r²SCAN gives Sc$_8$IrIn$_2$ in Immm, #71 an electrons per atom (filled shells, In 5p) of 3.0 and a band centre from the Fermi level (filled shells, In 5p) of -2.05 eV.
r²SCAN+rVV10 predicts that C15H16N2O2 in P21 has an electrons per atom (filled shells, N 2p) of 3.4 and a band centre from the valence band top (filled shells, N 2p) of -4.15 eV.